- NiIr2 in Immm: DFT-r2SCAN electric field gradient V_zz at Ni -2.75 ×10²¹ V/m², EFG asymmetry parameter η at the Ni site 0.56, unsigned quadrupole coupling constant (QCC) of Ni 10.8 MHz, frequency of the uppermost Ni NQR line 5.65 MHz
- Li8TiO6 in P6_3cm: DFT-r2SCAN electric field gradient V_zz at Ti 3.33 ×10²¹ V/m², EFG asymmetry parameter η at the Ti site 0.00, unsigned quadrupole coupling constant (QCC) of Ti 19.9 MHz, frequency of the uppermost Ti NQR line 4.26 MHz
- Ni14ZnSn in P4/mmm: DFT-r2SCAN electric field gradient V_zz at Zn -0.64 ×10²¹ V/m², EFG asymmetry parameter η at the Zn site 0.00, unsigned quadrupole coupling constant (QCC) of Zn 1.88 MHz, frequency of the uppermost Zn NQR line 0.563 MHz, electric field gradient V_zz at Sn 2.70 ×10²¹ V/m², EFG asymmetry parameter η at the Sn site 0.00
- Sr2Pt7AlP3 in I-4m2: DFT-r2SCAN electric field gradient V_zz at Sr -1.73 ×10²¹ V/m², EFG asymmetry parameter η at the Sr site 0.97, unsigned quadrupole coupling constant (QCC) of Sr 12.8 MHz, frequency of the uppermost Sr NQR line 1.96 MHz, electric field gradient V_zz at Al -0.25 ×10²¹ V/m², EFG asymmetry parameter η at the Al site 0.00
- Ba5Sr2Au4 in C2/m: DFT-r2SCAN electric field gradient V_zz at Sr 1.25 ×10²¹ V/m², EFG asymmetry parameter η at the Sr site 0.92, unsigned quadrupole coupling constant (QCC) of Sr 9.20 MHz, frequency of the uppermost Sr NQR line 1.42 MHz
- AcGa3(BO3)4 in R32: DFT-r2SCAN electric field gradient V_zz at Ga 1.43 ×10²¹ V/m², EFG asymmetry parameter η at the Ga site 0.30, unsigned quadrupole coupling constant (QCC) of Ga 5.92 MHz, frequency of the uppermost Ga NQR line 3.00 MHz, electric field gradient V_zz at Ac -19.5 ×10²¹ V/m², EFG asymmetry parameter η at the Ac site 0.00
- SrGeSe2 in Pmn2_1: r2SCAN+rVV10 electric field gradient V_zz at Sr 4.35 ×10²¹ V/m², EFG asymmetry parameter η at the Sr site 0.51, unsigned quadrupole coupling constant (QCC) of Sr 32.1 MHz, frequency of the uppermost Sr NQR line 5.23 MHz, electric field gradient V_zz at Ge 3.49 ×10²¹ V/m², EFG asymmetry parameter η at the Ge site 0.56
- YbCoO3 in Pnma: r2SCAN+U electric field gradient V_zz at Co -2.58 ×10²¹ V/m², EFG asymmetry parameter η at the Co site 0.24, unsigned quadrupole coupling constant (QCC) of Co 26.2 MHz, frequency of the uppermost Co NQR line 5.58 MHz
- NaRa4CuO4(CO3)2 in I-42m: DFT-r2SCAN electric field gradient V_zz at Cu -8.85 ×10²¹ V/m², EFG asymmetry parameter η at the Cu site 0.00, unsigned quadrupole coupling constant (QCC) of Cu 47.1 MHz, frequency of the uppermost Cu NQR line 23.6 MHz, electric field gradient V_zz at C 3.00 ×10²¹ V/m², EFG asymmetry parameter η at the C site 0.15
- Sn5S2I6 in C2/m: r2SCAN+rVV10 electric field gradient V_zz at S 1.91 ×10²¹ V/m², EFG asymmetry parameter η at the S site 0.34, unsigned quadrupole coupling constant (QCC) of S 3.21 MHz, frequency of the uppermost S NQR line 1.63 MHz
- SnV3S6 in P6_3/mcm: DFT-r2SCAN electric field gradient V_zz at Sn -2.61 ×10²¹ V/m², EFG asymmetry parameter η at the Sn site 0.15, electric field gradient V_zz at S 2.57 ×10²¹ V/m², EFG asymmetry parameter η at the S site 0.89, unsigned quadrupole coupling constant (QCC) of S 4.31 MHz, frequency of the uppermost S NQR line 2.42 MHz
- ordered CdTe0.5S0.5 in P3m1: r2SCAN+rVV10 electric field gradient V_zz at Te 11.3 ×10²¹ V/m², EFG asymmetry parameter η at the Te site 0.00, electric field gradient V_zz at S -2.01 ×10²¹ V/m², EFG asymmetry parameter η at the S site 0.00, unsigned quadrupole coupling constant (QCC) of S 3.37 MHz, frequency of the uppermost S NQR line 1.68 MHz
- LaPd4Ag in F-43m: DFT-r2SCAN electric field gradient V_zz at La 0.00 ×10²¹ V/m², electric field gradient V_zz at Pd -6.84 ×10²¹ V/m², EFG asymmetry parameter η at the Pd site 0.00, unsigned quadrupole coupling constant (QCC) of Pd 109 MHz, frequency of the uppermost Pd NQR line 32.7 MHz, electric field gradient V_zz at Ag 0.00 ×10²¹ V/m²
- NaAgCu2Se2 in P-3m1: DFT-r2SCAN electric field gradient V_zz at Na -0.03 ×10²¹ V/m², electric field gradient V_zz at Ag -1.23 ×10²¹ V/m², EFG asymmetry parameter η at the Ag site 0.00, electric field gradient V_zz at Cu 7.45 ×10²¹ V/m², EFG asymmetry parameter η at the Cu site 0.00, unsigned quadrupole coupling constant (QCC) of Cu 39.6 MHz
- Cu3Zn in I4/mmm: DFT-r2SCAN electric field gradient V_zz at Zn -0.20 ×10²¹ V/m², EFG asymmetry parameter η at the Zn site 0.00, unsigned quadrupole coupling constant (QCC) of Zn 0.604 MHz, frequency of the uppermost Zn NQR line 0.181 MHz
- SrLaMg2Co in P4/mmm: DFT-r2SCAN electric field gradient V_zz at Sr 0.29 ×10²¹ V/m², EFG asymmetry parameter η at the Sr site 0.00, unsigned quadrupole coupling constant (QCC) of Sr 2.14 MHz, frequency of the uppermost Sr NQR line 0.356 MHz, electric field gradient V_zz at La 5.90 ×10²¹ V/m², EFG asymmetry parameter η at the La site 0.00
- Sr3BiP in Pm-3m: r2SCAN+rVV10 electric field gradient V_zz at Sr -17.9 ×10²¹ V/m², EFG asymmetry parameter η at the Sr site 0.00, unsigned quadrupole coupling constant (QCC) of Sr 132 MHz, frequency of the uppermost Sr NQR line 22.0 MHz, electric field gradient V_zz at Bi 0.00 ×10²¹ V/m², electric field gradient V_zz at P 0.00 ×10²¹ V/m²
- La2Pt3InAl4 in P-4m2: DFT-r2SCAN electric field gradient V_zz at La 7.53 ×10²¹ V/m², EFG asymmetry parameter η at the La site 0.36, unsigned quadrupole coupling constant (QCC) of La 37.5 MHz, frequency of the uppermost La NQR line 7.93 MHz, electric field gradient V_zz at In -12.5 ×10²¹ V/m², EFG asymmetry parameter η at the In site 0.00
- Fe2ZrI8 in C2/m: r2SCAN+U+rVV10 electric field gradient V_zz at Fe 17.6 ×10²¹ V/m², EFG asymmetry parameter η at the Fe site 0.65, electric field gradient V_zz at Zr -9.16 ×10²¹ V/m², EFG asymmetry parameter η at the Zr site 0.36, unsigned quadrupole coupling constant (QCC) of Zr 39.0 MHz, frequency of the uppermost Zr NQR line 11.4 MHz
- TaRh2 in C2/m: DFT-r2SCAN electric field gradient V_zz at Ta 5.87 ×10²¹ V/m², EFG asymmetry parameter η at the Ta site 0.14, unsigned quadrupole coupling constant (QCC) of Ta 450 MHz, frequency of the uppermost Ta NQR line 96.2 MHz
- LiAgPtCl6 in P-31c: DFT-r2SCAN electric field gradient V_zz at Li 0.017 ×10²¹ V/m², EFG asymmetry parameter η at the Li site 0.00, unsigned quadrupole coupling constant (QCC) of Li 0.017 MHz, frequency of the uppermost Li NQR line 0.008 MHz, electric field gradient V_zz at Ag -2.23 ×10²¹ V/m², EFG asymmetry parameter η at the Ag site 0.00
- YbCdPb in P-62m: DFT-r2SCAN electric field gradient V_zz at Cd -2.41 ×10²¹ V/m², EFG asymmetry parameter η at the Cd site 0.13
- Sc3Fe8Al in R3m: DFT-r2SCAN electric field gradient V_zz at Al 0.17 ×10²¹ V/m², EFG asymmetry parameter η at the Al site 0.00, unsigned quadrupole coupling constant (QCC) of Al 0.611 MHz, frequency of the uppermost Al NQR line 0.183 MHz
- ScTe2 in Immm: r2SCAN+rVV10 electric field gradient V_zz at Sc 1.45 ×10²¹ V/m², EFG asymmetry parameter η at the Sc site 0.57, unsigned quadrupole coupling constant (QCC) of Sc 7.70 MHz, frequency of the uppermost Sc NQR line 1.59 MHz
- CaAg2NiF6 in Pmmn: r2SCAN+U electric field gradient V_zz at Ni -0.58 ×10²¹ V/m², EFG asymmetry parameter η at the Ni site 0.14, unsigned quadrupole coupling constant (QCC) of Ni 2.26 MHz, frequency of the uppermost Ni NQR line 1.13 MHz
- Ba6MgPd in Amm2: DFT-r2SCAN electric field gradient V_zz at Mg 1.63 ×10²¹ V/m², EFG asymmetry parameter η at the Mg site 0.55, unsigned quadrupole coupling constant (QCC) of Mg 7.83 MHz, frequency of the uppermost Mg NQR line 2.23 MHz, electric field gradient V_zz at Pd 8.46 ×10²¹ V/m², EFG asymmetry parameter η at the Pd site 0.17
- Sr8Rh3TiO16 in I-42m: DFT-r2SCAN electric field gradient V_zz at Ti 1.61 ×10²¹ V/m², EFG asymmetry parameter η at the Ti site 0.00, unsigned quadrupole coupling constant (QCC) of Ti 9.59 MHz, frequency of the uppermost Ti NQR line 2.06 MHz
- La2Ir4AuAs3 in P-4m2: DFT-r2SCAN electric field gradient V_zz at La 3.68 ×10²¹ V/m², EFG asymmetry parameter η at the La site 0.49, unsigned quadrupole coupling constant (QCC) of La 18.3 MHz, frequency of the uppermost La NQR line 3.83 MHz
- GaSi2HS in R3m: r2SCAN+rVV10 electric field gradient V_zz at Ga -9.19 ×10²¹ V/m², EFG asymmetry parameter η at the Ga site 0.00, unsigned quadrupole coupling constant (QCC) of Ga 38.0 MHz, frequency of the uppermost Ga NQR line 19.0 MHz, electric field gradient V_zz at H 1.38 ×10²¹ V/m², EFG asymmetry parameter η at the H site 0.00
- Nb2GaN in P63/mmc: DFT-r2SCAN electric field gradient V_zz at Nb 4.22 ×10²¹ V/m², EFG asymmetry parameter η at the Nb site 0.00, unsigned quadrupole coupling constant (QCC) of Nb 32.7 MHz, frequency of the uppermost Nb NQR line 5.45 MHz, electric field gradient V_zz at Ga -14.0 ×10²¹ V/m², EFG asymmetry parameter η at the Ga site 0.00
- durangite (NaAl(AsO4)F): DFT-r2SCAN electric field gradient V_zz at F 10.3 ×10²¹ V/m², EFG asymmetry parameter η at the F site 0.33
- Ba2LaAg2TaO8 in P4/mmm: DFT-r2SCAN electric field gradient V_zz at Ag 4.09 ×10²¹ V/m², EFG asymmetry parameter η at the Ag site 0.00, electric field gradient V_zz at Ba 2.67 ×10²¹ V/m², EFG asymmetry parameter η at the Ba site 0.00, unsigned quadrupole coupling constant (QCC) of Ba 15.2 MHz, frequency of the uppermost Ba NQR line 7.62 MHz